compound  symmetry  functional  remark  formation energy referenced to the Cm phases of In4GaAs2Sb3 and Al4GaAs2Sb3 [meV/atom]
Al2In2GaAs2Sb3  Pm  HSE06  doubtful: it includes the strain energy of another functional's geometry  4.322